DFT results

amorphous Si₃N₄ with surface densities of 4.3 NH₂ and 4.3 NH per nm², reaction [C4H10N]H* + Ru(EtCp)2 → [C4H10N]Ru(EtCp)* + EtCpH (Ru(EtCp)2 = bis(ethylcyclopentadienyl)ruthenium) at a full inhibitor layer of butylamine (bound by BuNH2 → C4H11N*; 1.7 per nm²), 1.16 nm² cell
functional: r2SCAN+rVV10
remark: a spectator ligand has slipped on or left its metal; an unconfirmed saddle; one patch of a glass that a learned potential made; other bonds change too; the slab has a lower form
Bader charge of the reacting N atom at the transition state: -1.11 e
Bader charge of the reacting H atom at the transition state: 0.00 e
Bader charge of the reacting Ru atom at the transition state: 0.88 e
Bader charge of the reacting C atom at the transition state: -0.07 e